Calculated properties

crystal & space group & case & functional & remark & mean electron effective mass [electron masses] \\
\hline
triclinic C$_{7}$H$_{7}$NO$_{3}$Te & #2 & - & N12 & doubtful & 3.47 \\
thiourea (CH$_{4}$N$_{2}$S) phase VI & - & at 6 GPa & rVV10 & - & 1.69 \\